DFT results

[r2SCAN+U+rVV10] C4H14N2O10Te2V2 (#14): quadrupole coupling size (V) = 5.60 MHz, highest NQR line (V) = 1.12 MHz, field gradient Vzz (Te) = -48.2 ×10²¹ V/m², field gradient's asymmetry (Te) = 0.06
[r2SCAN] LaY3(BO3)4 (#155): nearest neighbours (B–O) = 1.37 Å, nearest neighbours (Y–O) = 2.24 Å, nearest neighbours (La–O) = 2.50 Å
[r2SCAN] YbSi2 (I41/amd): field gradient Vzz (Si) = -2.23 ×10²¹ V/m², field gradient's asymmetry (Si) = 0.90
[r2SCAN] ScZr2TaO (#123): mean interband ε2 from 800 to 2500 nm = 35
[r2SCAN] Pt7Ag6 (#166): energy of formation = 0.0 eV per atom
[r2SCAN+rVV10] Y2C (yttrium hypocarbide) (#164): resistivity times mean free path along worst axis = 64.1 ×10⁻¹⁶ Ω m²
[r2SCAN] Zr4NbAl3 (#12): states at the Fermi level = 0.77 per eV per atom
[r2SCAN] MnRh5B2 (Immm): largest spin moment within a sphere = 4.06 μB